First-principles data

zinc blende GaN with Ca on 8.33% of the cation sites and Ta on 4.17% of the cation sites, stress-free, one quasi-random Ga42Ca4Ta2N48 cell / r2SCAN (remark: the same calculation in HSE06 missed its lab check) / computed band gap (counting any defect levels): 1.41 eV